Formula & Case & Theory & Remark & Result \\
\hline
non-crystalline InGaZnO$_4$ formed by cooling at 270 kelvin per picosecond & In atom (bonded to 5 O at 2.05 to 2.24 Å), defect-free, quenched sample 1 & HSE06 on r2SCAN geometries & such values missed their lab check, which had only other elements; a learned potential made the glass & quadrupole coupling C_Q of ¹¹⁵In 372 MHz \\
amorphous In-Ga-Zn oxide (In:Ga:Zn = 4:1:1) & In atom (bonded to 6 O; 2.93 Å from the defect) at interstitial H (charge +1; as a hydroxyl; nearest metals Zn at 2.3 Å, In at 2.6 Å, Ga at 2.7 Å, In at 2.7 Å and In at 2.9 Å) & r2SCAN & such values missed their lab check, which had only other elements; a learned potential made the glass; includes a lasting rearrangement of the glass & quadrupole coupling C_Q of ¹¹⁵In -232 MHz; field-gradient asymmetry η 0.84 \\
non-crystalline In–Ga–Zn oxide with [In]:[Ga]:[Zn] = 10:1:1 & In atom (bonded to 6 O; 2.76 Å from the defect) at interstitial H (charge -1; as H on metal; nearest metals In at 1.8 Å, In at 2.1 Å, In at 2.8 Å, In at 2.8 Å and In at 2.8 Å) & r2SCAN & such values missed their lab check, which had only other elements; a learned potential made the glass; usually not the lowest form at this charge & quadrupole coupling C_Q of ¹¹⁵In 165 MHz; field-gradient asymmetry η 0.88 \\
amorphous In$_2$O$_3$ & In atom (neighbours O at 2.13, 2.13, 2.13, 2.15 and 2.21 Å; nearest metal In at 3.16 Å; 2.47 Å from the defect) at an O vacancy (charge +2; the missing O was bonded to 3 In; nearest metals In at 2.5 Å, In at 2.9 Å, In at 3.2 Å, In at 3.6 Å and In at 3.8 Å) & r2SCAN & such values missed their lab check, which had only other elements; a learned potential made the glass; includes a lasting rearrangement of the glass & quadrupole coupling C_Q of ¹¹⁵In 281 MHz; field-gradient asymmetry η 0.35 \\
amorphous indium-gallium oxide (1:2 In:Ga) & In atom (with a share of the trapped electrons; neighbours O at 2.11, 2.14, 2.14 and 2.60 Å; nearest metal In at 2.75 Å; 3.91 Å from the defect) at an O vacancy holding one H (charge -1; as H on metal; the missing O was bonded to 4 Ga; nearest metals Ga at 1.7 Å, Ga at 2.0 Å, Ga at 2.2 Å, Ga at 2.2 Å and Ga at 3.3 Å) & r2SCAN & such values missed their lab check, which had only other elements; a learned potential made the glass; it may ionize in a larger cell; metals trap two of the electrons, and in HSE06 such forms are almost never as stable as charge +1 & quadrupole coupling C_Q of ¹¹⁵In -207 MHz; field-gradient asymmetry η 0.71 \\
non-crystalline In–Ga–Zn oxide with [In]:[Ga]:[Zn] = 5:1:3 & In atom (bonded to 5 O; 3.51 Å from the defect) at interstitial H (charge +1; as a hydroxyl; nearest metals Zn at 2.4 Å, In at 2.6 Å, Ga at 2.6 Å, In at 2.8 Å and In at 3.1 Å) & HSE06 on r2SCAN geometries & such values missed their lab check, which had only other elements; a learned potential made the glass & quadrupole coupling C_Q of ¹¹⁵In -176 MHz \\
non-crystalline In–Ga–Zn oxide with [In]:[Ga]:[Zn] = 2:2:1 & In atom (bonded to 6 O; 3.49 Å from the defect) at interstitial H (charge +1; as a hydroxyl; nearest metals Zn at 2.4 Å, In at 2.6 Å, In at 2.7 Å, Zn at 2.8 Å and Ga at 2.9 Å) & r2SCAN & such values missed their lab check, which had only other elements; a learned potential made the glass & quadrupole coupling C_Q of ¹¹⁵In -165 MHz; field-gradient asymmetry η 0.78 \\
amorphous In-Ga-Zn oxide (In:Ga:Zn = 2:1:3) & In atom (bonded to 5 O; 2.66 Å from the defect) at interstitial H (charge -1; as a hydroxyl; nearest metals Zn at 2.5 Å, Zn at 2.5 Å, Zn at 2.6 Å, In at 2.7 Å and In at 2.7 Å) & LAK on r2SCAN geometries & such values missed their lab check, which had only other elements; a learned potential made the glass; metals trap two of the electrons, and in HSE06 such forms are almost never as stable as charge +1; includes a lasting rearrangement of the glass & quadrupole coupling C_Q of ¹¹⁵In -309 MHz \\
amorphous indium-zinc oxide (1:3 In:Zn) & In atom (bonded to 5 O and 1 H; to 6 O without the defect; 1.85 Å from the defect) at an O vacancy holding two H (charge +2; as one H on metal and a hydroxyl; the missing O was bonded to 3 In and 1 Zn; nearest metals Zn at 2.1 Å, In at 2.1 Å, In at 2.2 Å, In at 2.7 Å and Zn at 2.8 Å) & HSE06 on r2SCAN geometries & such values missed their lab check, which had only other elements; a learned potential made the glass & quadrupole coupling C_Q of ¹¹⁵In -241 MHz \\
non-crystalline In–Ga–Zn oxide with [In]:[Ga]:[Zn] = 5:1:6 & In atom (bonded to 5 O; 3.66 Å from the defect) at an O vacancy (charge +2; the missing O was bonded to 2 In and 2 Zn; nearest metals In at 2.5 Å, Zn at 2.6 Å, Zn at 2.6 Å, Zn at 2.6 Å and In at 2.7 Å) & r2SCAN & such values missed their lab check, which had only other elements; a learned potential made the glass & quadrupole coupling C_Q of ¹¹⁵In 150 MHz; field-gradient asymmetry η 0.42 \\
amorphous indium-zinc oxide (5:1 In:Zn) & In atom (bonded to 6 O at 2.11 to 2.29 Å), defect-free, quenched sample 2 & r2SCAN with semicore states & such values missed their lab check, which had only other elements; a learned potential made the glass & quadrupole coupling C_Q of ¹¹⁵In -143 MHz \\
amorphous indium-gallium oxide (3:1 In:Ga) & In atom (bonded to 5 O; 3.94 Å from the defect) at an O vacancy (charge 0; the missing O was bonded to 3 In and 1 Ga; nearest metals Ga at 1.6 Å, In at 1.9 Å, In at 2.4 Å, In at 2.5 Å and In at 3.7 Å) & LAK on r2SCAN geometries & such values missed their lab check, which had only other elements; a learned potential made the glass & quadrupole coupling C_Q of ¹¹⁵In 337 MHz \\
amorphous indium-zinc oxide (2:1 In:Zn) & In atom (bonded to 5 O; 2.84 Å from the defect) at an O vacancy holding one H (charge +1; as H on metal; the missing O was bonded to 3 In; nearest metals In at 2.0 Å, In at 2.1 Å, In at 2.8 Å, In at 3.3 Å and In at 3.7 Å) & r2SCAN & such values missed their lab check, which had only other elements; a learned potential made the glass & quadrupole coupling C_Q of ¹¹⁵In 307 MHz; field-gradient asymmetry η 0.23 \\
amorphous In-Ga-Zn oxide (In:Ga:Zn = 3:1:1) & In atom (bonded to 4 O and 1 H; to 5 O without the defect; 1.97 Å from the defect) at an O vacancy holding one H (charge +1; as H on metal; the missing O was bonded to 2 In and 2 Zn; nearest metals Zn at 1.8 Å, In at 2.2 Å, Zn at 2.6 Å, In at 3.1 Å and Ga at 3.1 Å) & LAK on r2SCAN geometries & such values missed their lab check, which had only other elements; a learned potential made the glass & quadrupole coupling C_Q of ¹¹⁵In 371 MHz \\
non-crystalline In–Ga–Zn oxide with [In]:[Ga]:[Zn] = 4:2:3 & In atom (bonded to 5 O; 3.75 Å from the defect) at an O vacancy (charge 0; the missing O was bonded to 2 In and 2 Ga; nearest metals Ga at 1.5 Å, Ga at 1.9 Å, In at 2.4 Å, In at 2.5 Å and Zn at 3.5 Å) & HSE06 on r2SCAN geometries & such values missed their lab check, which had only other elements; a learned potential made the glass; it may ionize in a larger cell & quadrupole coupling C_Q of ¹¹⁵In -175 MHz \\
amorphous In-Ga oxide (In:Ga = 2:1) & In atom (bonded to 6 O at 2.10 to 2.43 Å) (the higher in coupling of 2 such), defect-free, quenched sample 1 & r2SCAN & such values missed their lab check, which had only other elements; a learned potential made the glass & quadrupole coupling C_Q of ¹¹⁵In -169 MHz; field-gradient asymmetry η 0.68 \\
non-crystalline In–Ga–Zn oxide with [In]:[Ga]:[Zn] = 1:2:1 & In atom (bonded to 6 O at 2.05 to 2.49 Å), defect-free, quenched sample 4 & LAK on r2SCAN geometries & such values missed their lab check, which had only other elements; a learned potential made the glass & quadrupole coupling C_Q of ¹¹⁵In 202 MHz \\
non-crystalline In–Ga–Zn oxide with [In]:[Ga]:[Zn] = 1:1:2 & In atom (bonded to 6 O; 3.78 Å from the defect) at interstitial H (charge +1; as a hydroxyl; nearest metals Zn at 2.3 Å, In at 2.6 Å, In at 2.8 Å, Ga at 2.8 Å and Zn at 3.3 Å) & r2SCAN & such values missed their lab check, which had only other elements; a learned potential made the glass & quadrupole coupling C_Q of ¹¹⁵In 211 MHz; field-gradient asymmetry η 0.67 \\
amorphous In-Zn oxide (In:Zn = 1:2) & In atom (bonded to 6 O; 3.54 Å from the defect) at an O vacancy holding two H (charge +2; as one H on metal and a hydroxyl; the missing O was bonded to 2 In and 2 Zn; nearest metals Zn at 2.0 Å, In at 2.1 Å, In at 2.6 Å, Zn at 3.0 Å and Zn at 3.0 Å) & r2SCAN & such values missed their lab check, which had only other elements; a learned potential made the glass & quadrupole coupling C_Q of ¹¹⁵In 110 MHz; field-gradient asymmetry η 0.31 \\
non-crystalline In–Ga–Zn oxide with [In]:[Ga]:[Zn] = 3:2:1 & In atom (bonded to 6 O at 2.13 to 2.29 Å), defect-free, quenched sample 2 & LAK on r2SCAN geometries & such values missed their lab check, which had only other elements; a learned potential made the glass & quadrupole coupling C_Q of ¹¹⁵In 139 MHz \\
amorphous In-Ga oxide (In:Ga = 1:1) & In atom (bonded to 6 O at 2.17 to 2.24 Å), defect-free, quenched sample 3 & LAK on r2SCAN geometries & such values missed their lab check, which had only other elements; a learned potential made the glass; the sign means little, as η is near 1 & quadrupole coupling C_Q of ¹¹⁵In -141 MHz \\